Relaxed structures from a DFT study of Au on W's site at the 1/2⟨111⟩ 71° mixed dislocation in W (Im-3m)

They can include metastable forms and reference structures, such as a clean host or a free molecule. Learned potentials proposed many of the starting structures, and made any amorphous part.

The defect in the dipole's cell (AuW608), relaxed in PBEsol with the first 411 atoms held:
609
Lattice="37.532 0 -0.4553 1.2473 31.2353 0.4388 0 0 8.1959" pbc="T T T"
W 36.922 8.81 -0.157
W 25.342 1.913 -0.13
W 33.29 2.059 -0.055
W 29.279 4.149 -0.1
W 21.42 4.219 -0.142
W 37.208 4.397 -0.07
W 25.363 6.362 -0.116
W 33.159 6.452 -0.11
W 17.566 6.561 -0.118
W 29.231 8.595 -0.12
W 21.526 8.669 -0.101
W 17.797 11.057 -0.054
W 37.399 0.061 0.01
W 13.908 8.953 -0.039
W 6.756 9.249 0.12
W 10.371 11.446 0.058
W 6.653 13.708 0.131
W 2.994 11.273 0.212
W 22.564 31.059 0.244
W 3.523 6.744 0.343
W 30.574 30.956 0.372
W 3.838 2.419 0.469
W 34.691 28.949 0.456
W 7.911 0.322 0.568
W 7.907 4.784 0.565
W 15.943 0.062 0.672
W 20.04 2.066 0.737
W 11.978 2.424 0.666
W 35.546 11.012 0.735
W 27.98 1.911 0.811
W 24.043 4.155 0.781
W 31.907 4.207 0.823
W 16.131 4.413 0.751
W 27.957 6.356 0.797
W 20.171 6.474 0.792
W 35.771 6.537 0.798
W 12.288 6.76 0.789
W 24.091 8.611 0.802
W 31.803 8.641 0.783
W 16.423 8.842 0.838
W 20.313 10.959 0.836
W 35.968 2.169 0.872
W 12.826 11.303 0.92
W 16.62 13.393 0.892
W 16.709 17.959 0.935
W 9.076 9.259 1.008
W 9.16 13.718 0.997
W 12.926 15.843 0.955
W 9.161 18.182 1.005
W 5.337 20.39 1.029
W 12.977 20.359 0.983
W 1.452 22.523 1.033
W 16.852 22.491 0.982
W 9.16 22.655 1.008
W 13.052 24.835 1.013
W 5.264 24.85 1.003
W 1.271 26.945 0.972
W 17.036 26.93 1.043
W 9.16 27.111 1.008
W 5.193 29.272 0.968
W 13.122 29.267 1.047
W 5.451 11.428 1.072
W 1.678 13.475 1.123
W 5.385 15.907 1.051
W 1.591 18.018 1.079
W 21.138 28.942 1.104
W 1.912 8.925 1.174
W 25.244 30.956 1.188
W 2.36 4.516 1.311
W 6.277 6.861 1.318
W 33.258 31.059 1.315
W 2.561 0.18 1.399
W 6.558 2.53 1.437
W 37.383 29.07 1.386
W 10.575 0.283 1.526
W 14.682 2.297 1.61
W 10.719 4.663 1.593
W 22.698 1.971 1.667
W 30.627 1.967 1.747
W 26.66 4.128 1.707
W 18.784 4.309 1.671
W 34.549 4.293 1.742
W 22.768 6.404 1.702
W 30.556 6.389 1.712
W 14.949 6.658 1.708
W 26.66 8.584 1.707
W 18.968 8.748 1.732
W 34.368 8.715 1.682
W 11.452 9.096 1.848
W 15.3 11.17 1.795
W 15.421 15.735 1.838
W 7.911 11.514 1.931
W 11.654 13.638 1.864
W 7.902 15.95 1.929
W 11.69 18.141 1.892
W 15.507 20.279 1.878
W 7.886 20.421 1.924
W 4.017 22.598 1.932
W 11.729 22.629 1.912
W 15.649 24.765 1.923
W 7.863 24.883 1.917
W 3.912 27.032 1.891
W 11.777 27.084 1.933
W 7.839 29.327 1.903
W 4.376 9.074 2.019
W 4.16 13.613 1.998
W 4.102 18.114 1.963
W 15.78 29.173 1.978
W 19.877 31.177 2.043
W 0.517 11.131 2.072
W 27.909 30.916 2.146
W 0.861 6.637 2.158
W 35.952 31.177 2.249
W 5.245 0.282 2.342
W 1.129 2.289 2.257
W 5.096 4.655 2.27
W 9.261 2.533 2.429
W 13.256 0.18 2.469
W 17.369 2.176 2.541
W 9.531 6.867 2.54
W 25.342 1.913 2.602
W 29.279 4.149 2.632
W 21.42 4.219 2.59
W 13.451 4.529 2.555
W 25.363 6.362 2.616
W 33.159 6.452 2.622
W 17.566 6.561 2.614
W 29.231 8.595 2.612
W 21.526 8.669 2.631
W 36.922 8.81 2.575
W 37.399 0.061 2.742
W 33.29 2.059 2.677
W 37.208 4.397 2.662
W 13.908 8.953 2.693
W 17.797 11.057 2.678
W 14.137 13.515 2.74
W 10.371 11.446 2.79
W 10.42 15.925 2.807
W 14.206 18.062 2.78
W 6.628 18.173 2.849
W 10.435 20.409 2.82
W 6.588 22.644 2.835
W 14.294 22.57 2.815
W 2.66 24.786 2.824
W 10.456 24.877 2.831
W 6.541 27.09 2.815
W 2.529 29.18 2.769
W 10.478 29.326 2.844
W 6.756 9.249 2.852
W 2.994 11.273 2.944
W 6.653 13.708 2.863
W 2.88 15.809 2.904
W 2.798 20.323 2.869
W 14.401 27.02 2.856
W 18.451 29.062 2.905
W 22.564 31.059 2.976
W 3.523 6.744 3.075
W 30.574 30.956 3.104
W 3.838 2.419 3.201
W 34.69 28.949 3.188
W 7.911 0.322 3.3
W 7.907 4.784 3.297
W 15.943 0.062 3.404
W 11.978 2.424 3.398
W 27.98 1.911 3.543
W 20.04 2.066 3.469
W 24.043 4.155 3.513
W 16.131 4.413 3.483
W 27.957 6.356 3.529
W 20.171 6.474 3.524
W 35.771 6.537 3.53
W 12.288 6.76 3.521
W 24.091 8.611 3.534
W 31.803 8.641 3.515
W 35.546 11.012 3.467
W 35.968 2.169 3.604
W 31.907 4.207 3.555
W 16.423 8.842 3.57
W 20.313 10.959 3.568
W 16.62 13.393 3.624
W 9.076 9.259 3.741
W 12.826 11.303 3.652
W 9.16 13.718 3.729
W 12.926 15.843 3.687
W 16.709 17.959 3.667
W 9.161 18.182 3.737
W 12.977 20.359 3.715
W 16.852 22.491 3.714
W 9.16 22.655 3.74
W 13.052 24.835 3.745
W 5.264 24.85 3.735
W 1.271 26.945 3.704
W 9.16 27.111 3.74
W 5.193 29.272 3.7
W 5.451 11.428 3.804
W 5.385 15.907 3.783
W 1.591 18.018 3.811
W 5.337 20.39 3.761
W 1.452 22.523 3.765
W 17.036 26.93 3.775
W 21.138 28.942 3.835
W 13.122 29.267 3.779
W 1.912 8.925 3.906
W 1.678 13.475 3.855
W 25.244 30.956 3.92
W 2.36 4.516 4.043
W 6.277 6.861 4.05
W 33.258 31.059 4.047
W 2.561 0.18 4.131
W 37.383 29.07 4.118
W 6.558 2.53 4.169
W 10.576 0.283 4.258
W 14.682 2.297 4.342
W 10.719 4.663 4.325
W 22.698 1.971 4.399
W 26.66 4.128 4.439
W 18.784 4.309 4.403
W 22.768 6.404 4.434
W 30.556 6.389 4.444
W 14.949 6.658 4.44
W 26.66 8.584 4.439
W 34.368 8.715 4.414
W 30.627 1.967 4.479
W 34.549 4.293 4.474
W 18.968 8.748 4.464
W 15.3 11.17 4.526
W 11.452 9.096 4.58
W 11.655 13.638 4.596
W 15.421 15.735 4.57
W 11.69 18.141 4.624
W 15.507 20.279 4.61
W 11.729 22.629 4.644
W 7.863 24.883 4.649
W 3.912 27.032 4.623
W 7.839 29.327 4.635
W 7.911 11.514 4.663
W 4.16 13.613 4.73
W 7.902 15.95 4.661
W 4.102 18.114 4.695
W 7.886 20.421 4.656
W 4.017 22.598 4.664
W 15.649 24.765 4.655
W 11.777 27.084 4.665
W 15.78 29.173 4.71
W 4.376 9.074 4.751
W 0.517 11.131 4.804
W 19.877 31.177 4.775
W 0.861 6.637 4.89
W 27.908 30.916 4.878
W 1.129 2.289 4.989
W 5.096 4.655 5.002
W 35.952 31.177 4.981
W 5.245 0.282 5.074
W 13.256 0.18 5.201
W 9.261 2.533 5.161
W 25.342 1.913 5.334
W 17.369 2.176 5.273
W 21.42 4.219 5.322
W 13.451 4.529 5.287
W 25.363 6.362 5.348
W 17.566 6.561 5.346
W 9.53 6.866 5.272
W 29.231 8.595 5.344
W 36.922 8.81 5.307
W 33.29 2.059 5.409
W 29.279 4.149 5.364
W 37.207 4.397 5.394
W 33.159 6.452 5.354
W 21.526 8.669 5.363
W 13.908 8.953 5.425
W 17.797 11.057 5.41
W 37.399 0.061 5.474
W 10.371 11.446 5.522
W 14.137 13.515 5.472
W 10.42 15.925 5.539
W 14.206 18.062 5.511
W 14.294 22.57 5.547
W 6.541 27.09 5.547
W 2.529 29.18 5.501
W 6.756 9.249 5.584
W 6.653 13.708 5.595
W 2.88 15.809 5.636
W 6.628 18.173 5.581
W 2.798 20.323 5.601
W 10.435 20.409 5.552
W 6.588 22.644 5.567
W 2.66 24.786 5.556
W 10.456 24.877 5.563
W 14.401 27.02 5.588
W 18.451 29.062 5.637
W 10.478 29.326 5.576
W 2.994 11.273 5.676
W 22.564 31.059 5.708
W 3.523 6.744 5.807
W 30.574 30.956 5.836
W 3.838 2.419 5.933
W 34.69 28.949 5.92
W 7.911 0.322 6.032
W 7.907 4.784 6.029
W 15.943 0.062 6.136
W 11.978 2.424 6.13
W 20.04 2.066 6.201
W 24.043 4.155 6.245
W 16.131 4.413 6.215
W 31.803 8.641 6.246
W 35.546 11.012 6.199
W 27.98 1.911 6.275
W 35.968 2.169 6.336
W 31.907 4.207 6.287
W 27.957 6.356 6.261
W 20.171 6.474 6.256
W 35.771 6.537 6.262
W 12.288 6.76 6.253
W 24.091 8.611 6.266
W 16.423 8.842 6.302
W 20.313 10.959 6.3
W 12.826 11.303 6.384
W 16.62 13.393 6.356
W 12.926 15.843 6.419
W 16.709 17.959 6.399
W 12.977 20.359 6.447
W 16.852 22.491 6.446
W 1.271 26.945 6.436
W 5.193 29.272 6.432
W 9.076 9.26 6.472
W 5.451 11.428 6.536
W 9.16 13.718 6.46
W 5.385 15.907 6.515
W 1.591 18.018 6.543
W 9.161 18.182 6.469
W 5.337 20.39 6.493
W 1.452 22.523 6.497
W 9.16 22.655 6.472
W 13.052 24.835 6.477
W 5.264 24.85 6.467
W 17.036 26.93 6.507
W 9.16 27.111 6.472
W 13.122 29.267 6.511
W 1.912 8.925 6.638
W 1.678 13.475 6.587
W 21.138 28.942 6.567
W 25.244 30.956 6.652
W 2.36 4.516 6.775
W 6.277 6.861 6.782
W 33.258 31.059 6.779
W 2.561 0.18 6.863
W 6.558 2.53 6.901
W 37.383 29.07 6.85
W 10.575 0.283 6.99
W 22.698 1.971 7.132
W 14.682 2.297 7.074
W 18.784 4.309 7.135
W 10.719 4.663 7.057
W 34.368 8.715 7.146
W 30.627 1.967 7.211
W 26.66 4.128 7.171
W 34.549 4.293 7.206
W 22.768 6.404 7.166
W 30.556 6.389 7.176
W 14.949 6.658 7.172
W 26.66 8.584 7.171
W 18.968 8.748 7.196
W 11.452 9.096 7.312
W 15.3 11.17 7.259
W 11.654 13.638 7.328
W 15.421 15.735 7.302
W 15.507 20.279 7.342
W 7.911 11.514 7.395
W 7.902 15.95 7.393
W 4.102 18.114 7.427
W 11.69 18.141 7.356
W 7.886 20.421 7.388
W 4.017 22.598 7.396
W 11.729 22.629 7.376
W 15.649 24.765 7.387
W 7.863 24.883 7.381
W 3.912 27.032 7.355
W 11.777 27.084 7.397
W 15.78 29.173 7.442
W 7.839 29.327 7.367
W 4.376 9.074 7.483
W 0.517 11.131 7.536
W 4.16 13.613 7.462
W 19.877 31.177 7.507
W 0.861 6.637 7.622
W 27.909 30.916 7.61
W 1.129 2.289 7.721
W 5.096 4.655 7.734
W 35.952 31.177 7.713
W 5.245 0.282 7.806
W 13.256 0.18 7.933
W 9.261 2.532 7.893
W 17.369 2.176 8.005
W 13.451 4.529 8.019
W 9.531 6.866 8.004
W 14.137 13.515 8.204
W 14.206 18.062 8.244
W 2.529 29.18 8.234
W 10.42 15.925 8.271
W 6.628 18.173 8.313
W 2.798 20.323 8.333
W 10.435 20.409 8.284
W 6.588 22.644 8.299
W 14.294 22.57 8.279
W 2.66 24.786 8.288
W 10.456 24.877 8.295
W 14.401 27.02 8.32
W 6.541 27.09 8.279
W 10.478 29.326 8.308
W 2.88 15.809 8.368
W 18.451 29.062 8.369
W 33.022 10.916 -0.154
W 36.726 13.341 -0.213
W 25.385 10.83 -0.106
W 29.191 13.064 -0.135
W 21.613 13.177 -0.066
W 26.282 24.369 0.175
W 22.368 26.71 0.158
W 26.559 28.706 0.285
W 30.727 26.587 0.445
W 35.304 20.107 0.645
W 34.959 24.603 0.556
W 35.434 15.553 0.69
W 31.663 17.626 0.721
W 31.444 22.162 0.699
W 27.934 10.818 0.79
W 24.129 13.096 0.822
W 31.719 13.122 0.751
W 27.919 15.28 0.785
W 24.163 17.6 0.845
Au 27.909 19.684 0.785
W 20.398 15.503 0.875
W 20.52 20.069 0.917
W 24.37 22.14 0.861
W 20.871 24.582 1.005
W 25.098 26.58 1.12
W 29.262 28.708 1.278
W 29.547 24.375 1.394
W 33.461 26.723 1.404
W 37.805 20.227 1.524
W 33.909 22.315 1.543
W 37.581 24.701 1.461
W 34.23 13.221 1.635
W 37.921 15.684 1.57
W 34.143 17.762 1.593
W 30.483 10.848 1.685
W 22.843 10.88 1.73
W 26.659 13.055 1.709
W 30.437 15.327 1.666
W 26.636 17.474 1.734
W 30.423 19.816 1.665
W 26.731 22.024 1.706
W 19.111 13.279 1.779
W 22.894 15.396 1.757
W 19.201 17.846 1.82
W 22.993 19.935 1.794
W 19.398 22.397 1.874
W 23.529 24.478 1.923
W 19.689 26.826 1.963
W 23.842 28.815 2.048
W 27.913 26.455 2.149
W 31.983 28.822 2.245
W 36.145 26.842 2.33
W 36.432 22.429 2.418
W 32.295 24.494 2.372
W 36.726 13.341 2.519
W 32.94 15.43 2.542
W 36.629 17.897 2.474
W 32.84 19.968 2.512
W 25.384 10.828 2.626
W 33.022 10.916 2.578
W 29.192 13.065 2.597
W 25.392 15.297 2.644
W 29.158 17.555 2.565
W 25.479 19.793 2.625
W 29.068 21.961 2.59
W 21.613 13.176 2.666
W 17.91 15.619 2.722
W 21.686 17.724 2.703
W 21.914 22.286 2.749
W 18.024 20.183 2.768
W 18.254 24.678 2.831
W 26.274 24.393 2.914
W 22.369 26.711 2.891
W 26.559 28.707 3.017
W 30.724 26.584 3.175
W 34.958 24.603 3.289
W 35.432 15.554 3.422
W 35.306 20.108 3.379
W 31.445 22.174 3.436
W 27.934 10.819 3.521
W 31.718 13.123 3.483
W 27.92 15.284 3.519
W 31.661 17.623 3.454
W 27.918 19.727 3.548
W 24.13 13.096 3.556
W 20.4 15.504 3.606
W 24.166 17.603 3.581
W 20.519 20.07 3.648
W 24.372 22.143 3.591
W 20.871 24.581 3.736
W 25.099 26.582 3.857
W 29.261 28.708 4.009
W 29.536 24.37 4.12
W 33.46 26.723 4.135
W 37.581 24.701 4.193
W 37.92 15.684 4.302
W 34.143 17.764 4.325
W 37.806 20.226 4.257
W 33.908 22.313 4.276
W 30.482 10.848 4.417
W 26.658 13.054 4.441
W 34.23 13.221 4.367
W 30.432 15.339 4.389
W 26.661 17.517 4.449
W 30.372 19.811 4.382
W 26.747 21.984 4.434
W 22.843 10.88 4.462
W 19.111 13.28 4.51
W 22.893 15.393 4.489
W 23.003 19.936 4.515
W 19.201 17.845 4.552
W 19.398 22.397 4.606
W 23.533 24.482 4.654
W 19.689 26.826 4.694
W 23.84 28.815 4.78
W 27.912 26.453 4.881
W 31.983 28.821 4.977
W 36.43 22.429 5.15
W 32.296 24.498 5.106
W 36.144 26.841 5.062
W 36.627 17.896 5.206
W 32.818 19.965 5.244
W 33.022 10.916 5.31
W 29.193 13.063 5.328
W 36.726 13.341 5.251
W 32.941 15.428 5.275
W 29.167 17.527 5.314
W 29.064 21.994 5.329
W 25.386 10.83 5.358
W 21.613 13.178 5.398
W 25.404 15.322 5.377
W 21.683 17.725 5.435
W 25.448 19.794 5.379
W 17.911 15.619 5.454
W 18.024 20.182 5.499
W 21.913 22.286 5.48
W 26.295 24.364 5.645
W 18.254 24.678 5.563
W 22.368 26.71 5.623
W 26.56 28.706 5.75
W 30.726 26.589 5.904
W 34.959 24.602 6.021
W 35.305 20.108 6.109
W 31.718 13.123 6.213
W 27.917 15.284 6.246
W 35.432 15.554 6.154
W 31.661 17.628 6.181
W 27.902 19.725 6.215
W 31.443 22.165 6.164
W 27.934 10.819 6.254
W 24.129 13.097 6.286
W 20.4 15.504 6.339
W 24.165 17.597 6.307
W 24.37 22.153 6.32
W 20.518 20.07 6.379
W 20.872 24.581 6.468
W 25.101 26.577 6.585
W 29.261 28.709 6.742
W 29.558 24.397 6.852
W 37.582 24.701 6.925
W 33.46 26.724 6.867
W 37.921 15.684 7.034
W 37.806 20.226 6.988
W 33.907 22.313 7.007
W 30.484 10.846 7.148
W 34.23 13.219 7.099
W 30.444 15.315 7.121
W 34.141 17.763 7.057
W 30.341 19.81 7.135
W 22.843 10.88 7.194
W 26.658 13.056 7.173
W 19.111 13.279 7.242
W 22.895 15.396 7.221
W 26.67 17.544 7.197
W 22.981 19.938 7.247
W 26.743 21.95 7.173
W 19.199 17.846 7.284
W 19.396 22.398 7.338
W 23.534 24.479 7.388
W 19.688 26.827 7.427
W 23.841 28.816 7.513
W 27.911 26.454 7.613
W 31.981 28.82 7.71
W 32.3 24.494 7.837
W 36.145 26.841 7.794
W 36.627 17.897 7.937
W 36.43 22.429 7.881
W 32.94 15.43 8.007
W 29.192 17.484 8.029
W 32.828 19.965 7.966
W 25.399 15.31 8.1
W 25.396 19.797 8.095
W 29.079 22.033 8.057
W 17.91 15.619 8.186
W 21.683 17.723 8.167
W 18.024 20.183 8.232
W 21.912 22.287 8.213
W 18.254 24.678 8.295
